First-principles data

## CaGeO3 perovskite (Pnma), Er substituting for Ca, 1 in 8
HSE06 hybrid DFT results
calculated E_LUMO − E_HOMO: 0.000 eV

## ordered GaAs0.5Sb0.5 (Pmn21)
PBEsol+D3 results
calculated E_LUMO − E_HOMO: 0.022 eV

## simple hexagonal graphite (carbon)
r2SCAN meta-GGA results
calculated E_LUMO − E_HOMO: 0.000 eV

## Cd1 Hg7 S4 Se4 (Pm)
r2SCAN+D3(BJ) results
calculated E_LUMO − E_HOMO: 0.000 eV

## Al2 Co1 S4 (I41/amd), Ge_Al, substituted fraction x = 1/8
optB88-vdW results
remark: not the ground state
calculated E_LUMO − E_HOMO: 0.000 eV

## Pd1 Si1 Ti1 (Pnma), Ga_Si, substituted fraction x = 1/16
HSE06 hybrid DFT results
calculated E_LUMO − E_HOMO: 0.000 eV

## CuHgF5 (C2/m), Al substituting for Hg, 1 in 4
HSE06 hybrid DFT results
calculated E_LUMO − E_HOMO: 1.973 eV
total spin magnetic moment of the cell: 1 μB
largest on-site spin moment: 1.299 μB

## ScPdP (Pnma)
HSE06 hybrid DFT results
calculated E_LUMO − E_HOMO: 0.000 eV

## Cr1 Se4 Te2 W2 (P3m1)
rVV10 results
remark: not the ground state; doubtful: the cells may be in different spin or electronic states, so their differences needn't come from the stated change
calculated E_LUMO − E_HOMO: 0.624 eV

## Cu3Au-type Pd3Sn, Ni_Pd, substituted fraction x = 1/24
HSE06 hybrid DFT results
calculated E_LUMO − E_HOMO: 0.000 eV
total spin magnetic moment of the cell: 0.005 μB
largest on-site spin moment: 0.161 μB

## In2 S5 Zn2 (R3m)
rVV10 results
calculated E_LUMO − E_HOMO: 0.000 eV

## AgGaTe2 (I-42d), Nb substituting for Ag, 25% Nb
DFT (PBEsol) results
calculated E_LUMO − E_HOMO: 0.000 eV